Simulation summary

1. K<sub>2</sub>FeF<sub>5</sub> (space group C2/m): r2SCAN+U rms displacement of K along the a axis at 298 K 0.114 Å, √⟨u_b²⟩ of K at 298 K 0.133 Å, rms vibrational amplitude of potassium in the c direction at 298 K 0.130 Å, rms displacement of Fe along the a axis at 298 K 0.094 Å, √⟨u_b²⟩ of Fe at 298 K 0.089 Å, rms vibrational amplitude of iron in the c direction at 298 K 0.090 Å
2. La<sub>2</sub>ZnVO<sub>6</sub> (space group P2<sub>1</sub>/c): r2SCAN+U rms displacement of V along the a axis at 298 K 0.062 Å, √⟨u_b²⟩ of V at 298 K 0.064 Å, rms vibrational amplitude of vanadium in the c direction at 298 K 0.063 Å, rms displacement of O along the a axis at 298 K 0.084 Å, √⟨u_b²⟩ of O at 298 K 0.089 Å, rms vibrational amplitude of oxygen in the c direction at 298 K 0.083 Å
3. lanthanum tetraphosphate (space group C2/c): DFT-r2SCAN rms displacement of La along the a axis at 298 K 0.078 Å, √⟨u_b²⟩ of La at 298 K 0.075 Å, rms vibrational amplitude of lanthanum in the c direction at 298 K 0.073 Å, rms displacement of P along the a axis at 298 K 0.079 Å, √⟨u_b²⟩ of P at 298 K 0.082 Å, rms vibrational amplitude of phosphorus in the c direction at 298 K 0.075 Å
4. Cu<sub>2</sub>Cr<sub>3</sub>SnS<sub>8</sub> (space group R-3m): DFT-r2SCAN rms vibrational amplitude of sulfur in the c direction at 298 K 0.080 Å, root mean square atomic displacement (S, ⊥ c, 298 K) 0.080 Å
5. ZrCuSiP (space group P4/nmm): DFT-r2SCAN rms vibrational amplitude of zirconium in the c direction at 298 K 0.058 Å, root mean square atomic displacement (Zr, ⊥ c, 298 K) 0.057 Å, rms vibrational amplitude of copper in the c direction at 298 K 0.087 Å, root mean square atomic displacement (Cu, ⊥ c, 298 K) 0.081 Å, rms vibrational amplitude of silicon in the c direction at 298 K 0.067 Å, root mean square atomic displacement (Si, ⊥ c, 298 K) 0.067 Å
6. CaZnNiF<sub>6</sub> (space group P4<sub>2</sub>nm): r2SCAN+U rms vibrational amplitude of fluorine in the c direction at 298 K 0.100 Å, root mean square atomic displacement (F, ⊥ c, 298 K) 0.124 Å
7. Sr4GeN4 (space group P21/c): DFT-r2SCAN rms displacement of Sr along the a axis at 298 K 0.096 Å, √⟨u_b²⟩ of Sr at 298 K 0.090 Å, rms vibrational amplitude of strontium in the c direction at 298 K 0.095 Å, rms displacement of Ge along the a axis at 298 K 0.069 Å, √⟨u_b²⟩ of Ge at 298 K 0.076 Å, rms vibrational amplitude of germanium in the c direction at 298 K 0.076 Å
8. CsMnF<sub>4</sub>·2H<sub>2</sub>O (space group C2/c): r2SCAN+U rms displacement of Cs along the a axis at 298 K 0.171 Å, √⟨u_b²⟩ of Cs at 298 K 0.153 Å, rms vibrational amplitude of cesium in the c direction at 298 K 0.182 Å, rms displacement of Mn along the a axis at 298 K 0.114 Å, √⟨u_b²⟩ of Mn at 298 K 0.140 Å, rms vibrational amplitude of manganese in the c direction at 298 K 0.129 Å
9. YMg<sub>2</sub>Cu<sub>9</sub> (space group P6<sub>3</sub>/mmc): DFT-r2SCAN rms vibrational amplitude of yttrium in the c direction at 298 K 0.104 Å, root mean square atomic displacement (Y, ⊥ c, 298 K) 0.085 Å, rms vibrational amplitude of magnesium in the c direction at 298 K 0.097 Å, root mean square atomic displacement (Mg, ⊥ c, 298 K) 0.097 Å, rms vibrational amplitude of copper in the c direction at 298 K 0.081 Å, root mean square atomic displacement (Cu, ⊥ c, 298 K) 0.090 Å
10. Cs<sub>2</sub>LiInCl<sub>6</sub> (space group R-3m): r2SCAN+rVV10 rms vibrational amplitude of cesium in the c direction at 298 K 0.159 Å, root mean square atomic displacement (Cs, ⊥ c, 298 K) 0.146 Å, rms vibrational amplitude of lithium in the c direction at 298 K 0.155 Å, root mean square atomic displacement (Li, ⊥ c, 298 K) 0.188 Å, rms vibrational amplitude of indium in the c direction at 298 K 0.107 Å, root mean square atomic displacement (In, ⊥ c, 298 K) 0.115 Å
11. MgVO<sub>3</sub> (space group Cmcm): r2SCAN+U rms displacement of Mg along the a axis at 298 K 0.076 Å, √⟨u_b²⟩ of Mg at 298 K 0.082 Å, rms vibrational amplitude of magnesium in the c direction at 298 K 0.078 Å, rms displacement of V along the a axis at 298 K 0.071 Å, √⟨u_b²⟩ of V at 298 K 0.075 Å, rms vibrational amplitude of vanadium in the c direction at 298 K 0.068 Å
12. NiGa(BO<sub>3</sub>)<sub>2</sub> (space group P-1): r2SCAN+U rms displacement of Ni along the a axis at 298 K 0.050 Å, √⟨u_b²⟩ of Ni at 298 K 0.052 Å, rms vibrational amplitude of nickel in the c direction at 298 K 0.056 Å, rms displacement of Ga along the a axis at 298 K 0.057 Å, √⟨u_b²⟩ of Ga at 298 K 0.060 Å, rms vibrational amplitude of gallium in the c direction at 298 K 0.066 Å
13. Ca<sub>3</sub>La<sub>3</sub>(BO<sub>3</sub>)<sub>5</sub> (space group P6<sub>3</sub>mc): DFT-r2SCAN rms vibrational amplitude of oxygen in the c direction at 298 K 0.094 Å, root mean square atomic displacement (O, ⊥ c, 298 K) 0.087 Å
14. zirconia (space group Pnma): DFT-r2SCAN rms displacement of Zr along the a axis at 298 K 0.057 Å, √⟨u_b²⟩ of Zr at 298 K 0.054 Å, rms vibrational amplitude of zirconium in the c direction at 298 K 0.056 Å, rms displacement of O along the a axis at 298 K 0.070 Å, √⟨u_b²⟩ of O at 298 K 0.068 Å, rms vibrational amplitude of oxygen in the c direction at 298 K 0.068 Å
15. La<sub>2</sub>TiVO<sub>6</sub> (space group P2<sub>1</sub>/c): r2SCAN+U rms displacement of La along the a axis at 298 K 0.074 Å, √⟨u_b²⟩ of La at 298 K 0.076 Å, rms vibrational amplitude of lanthanum in the c direction at 298 K 0.073 Å, rms displacement of Ti along the a axis at 298 K 0.061 Å, √⟨u_b²⟩ of Ti at 298 K 0.063 Å, rms vibrational amplitude of titanium in the c direction at 298 K 0.060 Å
16. Ca2CuF6 (space group Cmce): DFT-r2SCAN rms displacement of Ca along the a axis at 298 K 0.083 Å, √⟨u_b²⟩ of Ca at 298 K 0.081 Å, rms vibrational amplitude of calcium in the c direction at 298 K 0.081 Å, rms displacement of Cu along the a axis at 298 K 0.076 Å, √⟨u_b²⟩ of Cu at 298 K 0.094 Å, rms vibrational amplitude of copper in the c direction at 298 K 0.094 Å
17. Sr<sub>2</sub>ZrO<sub>4</sub> (space group Pbam): DFT-r2SCAN rms displacement of O along the a axis at 298 K 0.078 Å, √⟨u_b²⟩ of O at 298 K 0.082 Å, rms vibrational amplitude of oxygen in the c direction at 298 K 0.077 Å
18. vanadium(III) oxyfluoride (space group P2<sub>1</sub>): r2SCAN+U rms displacement of V along the a axis at 298 K 0.066 Å, √⟨u_b²⟩ of V at 298 K 0.065 Å, rms vibrational amplitude of vanadium in the c direction at 298 K 0.058 Å, rms displacement of O along the a axis at 298 K 0.083 Å, √⟨u_b²⟩ of O at 298 K 0.080 Å, rms vibrational amplitude of oxygen in the c direction at 298 K 0.068 Å
19. YAgW<sub>2</sub>O<sub>8</sub> (space group P2/c): DFT-r2SCAN rms displacement of W along the a axis at 298 K 0.072 Å, √⟨u_b²⟩ of W at 298 K 0.085 Å, rms vibrational amplitude of tungsten in the c direction at 298 K 0.084 Å, rms displacement of O along the a axis at 298 K 0.107 Å, √⟨u_b²⟩ of O at 298 K 0.113 Å, rms vibrational amplitude of oxygen in the c direction at 298 K 0.109 Å
20. Na<sub>8</sub>Cu<sub>5</sub>O<sub>10</sub> (space group Cm): DFT-r2SCAN rms displacement of Na along the a axis at 298 K 0.122 Å, √⟨u_b²⟩ of Na at 298 K 0.159 Å, rms vibrational amplitude of sodium in the c direction at 298 K 0.114 Å, rms displacement of Cu along the a axis at 298 K 0.106 Å, √⟨u_b²⟩ of Cu at 298 K 0.082 Å, rms vibrational amplitude of copper in the c direction at 298 K 0.084 Å
21. Sr<sub>4</sub>RhTaO<sub>8</sub> (space group Cmmm): DFT-r2SCAN rms displacement of Sr along the a axis at 298 K 0.093 Å, √⟨u_b²⟩ of Sr at 298 K 0.067 Å, rms vibrational amplitude of strontium in the c direction at 298 K 0.093 Å, rms displacement of Rh along the a axis at 298 K 0.047 Å, √⟨u_b²⟩ of Rh at 298 K 0.057 Å, rms vibrational amplitude of rhodium in the c direction at 298 K 0.047 Å
22. ZnIn<sub>2</sub>SnO<sub>6</sub> (space group R3): DFT-r2SCAN rms vibrational amplitude of zinc in the c direction at 298 K 0.097 Å, root mean square atomic displacement (Zn, ⊥ c, 298 K) 0.077 Å, rms vibrational amplitude of indium in the c direction at 298 K 0.072 Å, root mean square atomic displacement (In, ⊥ c, 298 K) 0.064 Å, rms vibrational amplitude of tin in the c direction at 298 K 0.066 Å, root mean square atomic displacement (Sn, ⊥ c, 298 K) 0.060 Å
23. YPtGe (space group Pnma): DFT-r2SCAN rms displacement of Y along the a axis at 298 K 0.075 Å, √⟨u_b²⟩ of Y at 298 K 0.082 Å, rms vibrational amplitude of yttrium in the c direction at 298 K 0.077 Å, rms displacement of Pt along the a axis at 298 K 0.087 Å, √⟨u_b²⟩ of Pt at 298 K 0.074 Å, rms vibrational amplitude of platinum in the c direction at 298 K 0.074 Å
24. LaCuSeS (space group P2<sub>1</sub>/c): DFT-r2SCAN rms displacement of Se along the a axis at 298 K 0.097 Å, √⟨u_b²⟩ of Se at 298 K 0.087 Å, rms vibrational amplitude of selenium in the c direction at 298 K 0.095 Å, rms displacement of S along the a axis at 298 K 0.091 Å, √⟨u_b²⟩ of S at 298 K 0.085 Å, rms vibrational amplitude of sulfur in the c direction at 298 K 0.088 Å